r²SCAN predicts that GeIr3Y2 (P6_3/mmc, #194) has an elastic stiffness C11 of 325 GPa, an elastic stiffness C12 of 105 GPa, an elastic stiffness C13 of 118 GPa, an elastic stiffness C33 of 293 GPa and an elastic stiffness C44 of 55.0 GPa.
HSE gives C18H18Eu2N2O22 (P-1, #2) a theoretical Eg of 2.82 eV.
r2SCAN+rVV10 gives CaCl4RbTl (I4mm, #107) a formation energy relative to the convex hull of 53 meV atom⁻¹, a cohesive energy of 3.70 eV per atom, a density of 3.51 g cm⁻³ and a formation energy per atom including spin-orbit coupling of -2.156 eV per atom.
r2SCAN+U gives Cl6CsPbPu (C2, #5) an average atomic basin volume of cesium from Bader analysis of 40.5 Å³, an average atomic basin volume of lead from Bader analysis of 24.7 Å³, an average atomic basin volume of plutonium from Bader analysis of 20.7 Å³ and an average atomic basin volume of chlorine from Bader analysis of 36.3 Å³.
r²SCAN gives MgSb3Zn3 (R-3, #148) (remark: metallic, and in good metals electrons carry most of the heat) a Pugh ratio (K/G) of 2.58, a vl of 3.32 km/s, a transverse elastic wave velocity vt of 1.68 km/s, a Debye-averaged speed of sound of 1.88 km/s, a θ_Debye of 194 K and an amorphous limit of the lattice thermal conductivity of 0.44 W m-1 K-1.
r²SCAN gives K3O9Os2Y (P-3m1, #164) a K 3p orbital occupancy per atom of 5.9, a barycentre of the filled part of the K 3p band referenced to the Fermi energy of -12.90 eV, an Y 4d orbital occupancy per atom of 1.3, a barycentre of the filled part of the Y 4d band referenced to the Fermi energy of -3.92 eV, an Os 5d orbital occupancy per atom of 5.1 and a barycentre of the filled part of the Os 5d band referenced to the Fermi energy of -5.50 eV.
HSE predicts that Cr2Na3S6Sb (C2/m, #12) has a theoretical Eg of 1.30 eV.
r²SCAN gives P2S2Ti7 (Imm2, #44) a Ti 3d orbital occupancy per atom of 3.1, a barycentre of the filled part of the Ti 3d band referenced to the Fermi energy of -1.90 eV, a P 3p orbital occupancy per atom of 3.9, a barycentre of the filled part of the P 3p band referenced to the Fermi energy of -4.09 eV, a S 3p orbital occupancy per atom of 4.5 and a barycentre of the filled part of the S 3p band referenced to the Fermi energy of -6.30 eV.